DFT results

At the BLYP level, Al$_{6}$SbAs$_{4}$P (Cm) shows a hole mass (harmonic mean over directions) of 0.310 m_e.
At the PBEsol level, WMoPb$_{2}$O$_{8}$ (I-4) shows a hole mass (harmonic mean over directions) of 1.366 m_e, a shear modulus (Hill average) of 26.06 GPa, a Young's modulus (Hill average) of 70.03 GPa, a highest zone-centre vibration of the computed cell of 895.9 cm⁻¹, an energy of mixing from PbWO4 and PbMoO4 in the I41/a structure of 0.192 meV/atom and a Poisson's ratio (Hill average) of 0.344.
At the PBE+D3(BJ) level, Cd5SSe4 (Imm2) shows a hole mass (harmonic mean over directions) of 0.198 m_e.
According to PBEsol, TaAlPb$_{2}$O$_{6}$ (Fm-3m) has a hole mass (harmonic mean over directions) of 0.431 m_e, a shear modulus (Hill average) of 97.74 GPa, a Young's modulus (Hill average) of 250.0 GPa, an elastic constant C11 of 297.7 GPa, an elastic constant C12 of 133.8 GPa and an elastic constant C44 of 110.0 GPa.